{"formula": "RhSn2", "sg": "I4/mcm", "xc": "PBEsol+DMFT", "long-time d-shell moment in the paramagnet (maximum over sites) [μB]": 0.063, "maximum equal-time d-shell moment [μB]": 1.154, "m*/m_band": 1.061}
{"formula": "ZnCoS2", "sg": "P-4m2", "xc": "PBEsol+DMFT", "long-time d-shell moment in the paramagnet (maximum over sites) [μB]": 2.798, "maximum equal-time d-shell moment [μB]": 2.841}
{"formula": "SrCa2Cr3Ni3P6", "sg": "F222", "xc": "PBEsol+DMFT", "long-time d-shell moment in the paramagnet (maximum over sites) [μB]": 0.673, "maximum equal-time d-shell moment [μB]": 2.076, "m*/m_band": 1.472}
{"formula": "Fe5Pb", "sg": "P-3m1", "xc": "PBEsol+DMFT", "long-time d-shell moment in the paramagnet (maximum over sites) [μB]": 2.384, "maximum equal-time d-shell moment [μB]": 2.653}
{"formula": "Ti2CrCoPt2Al2", "sg": "Pmmm", "case": "uniaxial strain ε = +1.5% along [100]", "xc": "PBEsol+DMFT", "long-time d-shell moment in the paramagnet (maximum over sites) [μB]": 0.491, "maximum equal-time d-shell moment [μB]": 1.858, "m*/m_band": 1.512}
{"formula": "TaCo2", "sg": "Fd-3m", "case": "under biaxial strain of +1.5% in the (001) plane", "xc": "PBEsol+DMFT", "long-time d-shell moment in the paramagnet (maximum over sites) [μB]": 0.242, "maximum equal-time d-shell moment [μB]": 1.487, "m*/m_band": 1.380}
{"formula": "FeMn2Ni", "sg": "P2/m", "xc": "PBEsol+DMFT", "long-time d-shell moment in the paramagnet (maximum over sites) [μB]": 1.456, "maximum equal-time d-shell moment [μB]": 2.479, "m*/m_band": 2.576}
{"formula": "MnCN2", "sg": "P-6m2", "case": "constrained to the FeCN2 lattice", "xc": "PBEsol+DMFT", "long-time d-shell moment in the paramagnet (maximum over sites) [μB]": 4.591, "maximum equal-time d-shell moment [μB]": 4.636}
{"formula": "Co6InSb", "sg": "P4/mmm", "xc": "PBEsol+DMFT", "long-time d-shell moment in the paramagnet (maximum over sites) [μB]": 1.282, "maximum equal-time d-shell moment [μB]": 1.732, "m*/m_band": 3.470}
{"formula": "CrMo2O8", "sg": "P-3m1", "case": "constrained to the WMo2O8 lattice", "xc": "PBEsol+DMFT", "long-time d-shell moment in the paramagnet (maximum over sites) [μB]": 1.921, "maximum equal-time d-shell moment [μB]": 2.301}
{"formula": "Co8NiAg", "sg": "P3m1", "xc": "PBEsol+DMFT", "long-time d-shell moment in the paramagnet (maximum over sites) [μB]": 0.893, "maximum equal-time d-shell moment [μB]": 1.642, "m*/m_band": 2.217}
{"formula": "MoP2", "sg": "Cmc21", "case": "at 12 GPa", "xc": "PBEsol+DMFT", "long-time d-shell moment in the paramagnet (maximum over sites) [μB]": 0.046, "maximum equal-time d-shell moment [μB]": 1.691, "m*/m_band": 1.067}